PBEsol gives CsRbH2Br3Cl (C2, #5) a mean electronic dielectric constant ε∞ of 2.793 and a n_avg (long-wavelength limit, mean over directions) of 1.671.
PBEsol gives Ca3Bi3As2PSe3 (Cm, #8) (remark: doubtful) a mean electronic dielectric constant ε∞ of 15.00 and a n_avg (long-wavelength limit, mean over directions) of 3.873.
As measured, CdSiAs2 (I-42d) has an electronic permittivity of 11.6 (in the basal plane). r2SCAN gives chalcopyrite CdSiAs2 (I-42d, #122) (remark: doubtful) a mean electronic dielectric constant ε∞ of 11.41 and a n_avg (long-wavelength limit, mean over directions) of 3.379.
GAM gives InGa5Te4S2 (Cm) (remark: doubtful) a mean electronic dielectric constant ε∞ of 8.298 and a n_avg (long-wavelength limit, mean over directions) of 2.881.
PBEsol predicts that NaAg3ZrSe2S2 (Cmm2, #35) has a mean electronic dielectric constant ε∞ of 5.764 and a n_avg (long-wavelength limit, mean over directions) of 2.401.
r2SCAN gives CsUO3Cl (P2_1/m, #11) a mean electronic dielectric constant ε∞ of 3.300 and a n_avg (long-wavelength limit, mean over directions) of 1.817.
PBEsol gives CaZrAsPO8 (Cm, #8) a mean electronic dielectric constant ε∞ of 3.334 and a n_avg (long-wavelength limit, mean over directions) of 1.826.
PBEsol gives K4I3Cl (Pm-3m) a mean electronic dielectric constant ε∞ of 2.793, a n_avg (long-wavelength limit, mean over directions) of 1.671 and a Δn (ne − no) of 0.000.
PBEsol gives Sr2HfZrO6 (P4/m) a mean electronic dielectric constant ε∞ of 4.564, an onset energy of strong light absorption (abs. coeff. 10/μm) of 4.297 eV, a R(589 nm) of 14.52 %, a refractive index at a wavelength of 589 nm of 2.231, an optical constant k at λ = 589 nm of 0.000 and a refractive index at a wavelength of 193 nm of 2.650.
r2SCAN predicts that Lu2Cu2SrPbSe6 (Amm2, #38) has a mean electronic dielectric constant ε∞ of 8.509 and a n_avg (long-wavelength limit, mean over directions) of 2.917.
r2SCAN+D3(BJ)-ATM predicts that CaGaBSnO6 (R3) has a mean electronic dielectric constant ε∞ of 3.375, a n_avg (long-wavelength limit, mean over directions) of 1.837 and a Δn (ne − no) of -0.139.
PBEsol predicts that K4CuAgSb2 (C2/m, #12) (remark: doubtful) has a mean electronic dielectric constant ε∞ of 7.372 and a n_avg (long-wavelength limit, mean over directions) of 2.715.
PBEsol predicts that Cs2Rb2HgBi2 (R-3m, #166) (remark: doubtful) has a mean electronic dielectric constant ε∞ of 6.187 and a n_avg (long-wavelength limit, mean over directions) of 2.487.
LDA gives AgZnAsO4 (I-4, #82) a mean electronic dielectric constant ε∞ of 3.861 and a n_avg (long-wavelength limit, mean over directions) of 1.965.
EV93 gives TlSbTeO6 (P312, #149) a mean electronic dielectric constant ε∞ of 3.496, a n_avg (long-wavelength limit, mean over directions) of 1.870 and a Δn (ne − no) of -0.081.
PBEsol gives Ca3MgSO3 (Amm2, #38) a mean electronic dielectric constant ε∞ of 4.333 and a n_avg (long-wavelength limit, mean over directions) of 2.082.
PBEsol predicts that ordered SrIn1.5Ga0.5O4 (R-3m, #166) has a mean electronic dielectric constant ε∞ of 4.204 and a n_avg (long-wavelength limit, mean over directions) of 2.050.
PBEsol predicts that Ag2HgSiS4 (I-42m, #121) (remark: doubtful) has a mean electronic dielectric constant ε∞ of 8.492 and a n_avg (long-wavelength limit, mean over directions) of 2.914.
LDA gives Ge3SeTe2 (P3m1) (remark: doubtful) a mean electronic dielectric constant ε∞ of 31.33 and a n_avg (long-wavelength limit, mean over directions) of 5.597.
PBEsol predicts that Li3AlGa2O6 (C2/m, #12) has a mean electronic dielectric constant ε∞ of 3.527 and a n_avg (long-wavelength limit, mean over directions) of 1.878.
AK13 gives Li3Al2GaO6 (C2/m, #12) a mean electronic dielectric constant ε∞ of 2.960 and a n_avg (long-wavelength limit, mean over directions) of 1.720.
PBEsol gives ordered Cd0.8Zn0.2S (I-4, #82) (remark: doubtful) a mean electronic dielectric constant ε∞ of 6.384 and a n_avg (long-wavelength limit, mean over directions) of 2.527.
PBEsol gives BaBiSbB2O7 (R3) a mean electronic dielectric constant ε∞ of 4.404, a n_avg (long-wavelength limit, mean over directions) of 2.099 and a Δn (ne − no) of -0.299.
PBEsol gives Mg3Zn3SeO5 (R32, #155) (remark: doubtful) a mean electronic dielectric constant ε∞ of 4.987 and a n_avg (long-wavelength limit, mean over directions) of 2.233.
PBEsol gives AgAlSTe (Cc) (remark: doubtful) a mean electronic dielectric constant ε∞ of 7.767 and a n_avg (long-wavelength limit, mean over directions) of 2.787.
PBEsol gives ordered Ta0.25Nb0.75NO (C2, #5) a mean electronic dielectric constant ε∞ of 8.717 and a n_avg (long-wavelength limit, mean over directions) of 2.952.
N12 gives Zn3Se2Te (I-4m2, #119) (remark: doubtful) a mean electronic dielectric constant ε∞ of 7.708 and a n_avg (long-wavelength limit, mean over directions) of 2.776.
EV93 gives Sr2AlBiO6 (I4/m, #87) (remark: doubtful) a mean electronic dielectric constant ε∞ of 4.541 and a n_avg (long-wavelength limit, mean over directions) of 2.131.
r2SCAN gives rhombohedral CaUO4 a mean electronic dielectric constant ε∞ of 5.639, a n_avg (long-wavelength limit, mean over directions) of 2.375 and a Δn (ne − no) of -0.308.
r2SCAN predicts that ThPbI2Br4 (Cc) has a mean electronic dielectric constant ε∞ of 4.246 and a n_avg (long-wavelength limit, mean over directions) of 2.061.
r2SCAN+D3(BJ)-ATM predicts that ordered Mg0.25Zn0.75Se0.5Te0.5 (Cm, #8) (remark: doubtful) has a mean electronic dielectric constant ε∞ of 6.540 and a n_avg (long-wavelength limit, mean over directions) of 2.557.
In the lab, NaH3Si2O6 (Fdd2) shows a refractive index of 1.494 (grumantite, at 589 nm, least principal value). r2SCAN+D3(BJ) predicts that NaH3Si2O6 (Fdd2, #43) has a mean electronic dielectric constant ε∞ of 2.286 and a n_avg (long-wavelength limit, mean over directions) of 1.512.